With rVV10, we obtain for Sn2WS4Se2 (#2) (P-1 order) a density of states within about 0.4 eV of the Fermi level of 0.285 states/eV per atom and an energy relative to the C2/m order of -54.78 meV/atom.
Calculations on Co2Pt2Ni3Al7 (P4/mmm) (+2% biaxial strain in the (001) plane) with hybrid DFT (HSE06) (remark: doubtful: the cells may be in different spin or electronic states, so their differences needn't come from the stated change) yield a density of states within about 0.4 eV of the Fermi level of 0.270 states/eV per atom, an energy relative to the unstrained cell of -43.06 meV/atom and a mean in-plane stress, positive in tension of -1.151 GPa.